Computed values

Q: What does DFT (r2SCAN) give for Ti4GaC2Bi2 in No. 194?
A: The enthalpy of formation is -0.7 eV atom⁻¹.

Q: What does DD-r2SCANH with spin-orbit coupling give for AgMg2GaSe4 in I-42m?
A: The difference between the lowest direct and fundamental band gaps (E_dir − Eg) in DD-r2SCANH is 0.00 eV.

Task: estimate the DFT (r2SCAN) result for Fe3CoCu2 in No. 51 (remark: the magnetic order is undecided).
Answer: largest atomic magnetic moment 2.98 Bohr magnetons, spontaneous magnetization 0.00 T, magnitude of the spin polarization at the Fermi level 0.00 % and min(E_non-FM) − EFM -2 meV per magnetic atom

Task: estimate the DFT (r2SCAN) result for NiHf11O24 in No. 1.
Answer: volume per atom 11 A^3/atom

Task: estimate the DFT (r2SCAN) result for TaCoSi in No. 62.
Answer: rms Fermi velocity 2.23 10⁵ m/s, ωp,a 1.18 eV, b-axis plasma frequency 1.75 eV and c-axis plasma energy ħω_p 1.45 eV

Q: What does r2SCAN+U give for Na2NiSnO4 in No. 13?
A: The magnetic moment per atom is 0.0 μB per atom.

Task: estimate the DFT (r2SCAN) result for LuHf2O5I in No. 14.
Answer: calculated minimum direct band gap 3.82 eV

Task: estimate the DFT (r2SCAN) result for LaBN2 in P-1.
Answer: D_calc 5.78 g/cm^3, decomposition energy ΔEd (compound minus competing phases) -12 meV atom⁻¹ and E_coh 6.49 eV atom⁻¹

Q: What does DFT (r2SCAN) give for the (311) surface of Y2BiO2 in Cmce?
A: The specific surface energy is 0.9 J/m^2.

Q: What does hybrid DFT (HSE06) give for Ba7Cu8PdSi16O48 in No. 1?
A: The calculated minimum direct band gap is 3.38 eV, the D_calc is 4.18 g/cm^3 and the decomposition energy ΔEd (compound minus competing phases) is 24 meV atom⁻¹.

Q: What does r2SCAN+U+rVV10 give for Cu(NO3)2 in No. 14?
A: The shear modulus of elasticity is 15 GPa and the Young modulus is 39 GPa.

Q: What does r2SCAN+rVV10 give for Ag2HgSnTe2Se2 in No. 5?
A: The D_calc is 6.53 g/cm^3, the decomposition energy ΔEd (compound minus competing phases) is 39 meV atom⁻¹ and the E_coh is 2.82 eV atom⁻¹.

Task: estimate the DFT (r2SCAN) result for Cu6PtO8 in No. 71.
Answer: enthalpy of formation -0.6 eV atom⁻¹

Task: estimate the the study of adsorption in HSE06 (starting from r2SCAN's structures) result for W2C (11-21) in No. 162.
Answer: Ead of H using HSE06 -1.11 eV, Ead of Cl using HSE06 -2.10 eV and difference in adsorption energies (H minus Cl) at the HSE06 level 0.99 eV

Q: What does DFT (r2SCAN) give for Fe3Rh2Ga (001) in No. 71 (slab: large)?
A: The r2SCAN-calculated oxygen adsorption energy ΔE_O is 0.66 eV.

Task: estimate the the study of adsorption in HSE06 (starting from r2SCAN's structures) result for CeTh7O16 (111) in No. 225 (remark: on one of two sides that nearly tie).
Answer: H2O adsorption energy (HSE06) -0.60 eV

Task: estimate the HSE06+D3 result for Pd4PtCu4Zn in No. 160.
Answer: magnetic moment per atom 0.0 μB per atom

Task: estimate the a calculation of effective masses (r2SCAN on HSE06's structure, without spin-orbit coupling) result for Li5Ga4Al11O10N10 in Pmc21 (remark: or more).
Answer: hole effective mass in the heaviest direction 50 m0

Task: estimate the DFT (r2SCAN) result for CsNb4O10 in No. 2.
Answer: volume per atom 18 A^3/atom

Q: What does DFT (r2SCAN) give for Mg13Cd4Al12 (411) in No. 217?
A: The specific surface energy is 0.8 J/m^2.

Q: What does DFT (r2SCAN) give for YAl4N5 (11-22) in No. 186 (remark: may be polar)?
A: The specific surface energy is 1.7 J/m^2.

Q: What does hybrid DFT (HSE06) give for Ra2PO2N2H in No. 62?
A: The calculated minimum direct band gap is 4.33 eV.

Task: estimate the r2SCANh result for Mg2HgAs2 in No. 73.
Answer: volume per atom 24 A^3/atom

Task: estimate the DFT (r2SCAN) result for ScZr2HgB5 in No. 164.
Answer: calculated band gap 0.0 eV